Simulation summary

We ran r2SCAN+U on Mn2Nb3VO12 (Pc, #7) and found that its mean atomic volume is 11.4 Å³/atom.
We ran DFT (r2SCAN) on Y3PdAl3Si2 (P-62m) and found that its mean atomic volume is 19.4 Å³/atom.